Simulation summary

[DFT (PBEsol)] CaMgAu [I4/mmm]: formation energy = -0.60 eV per atom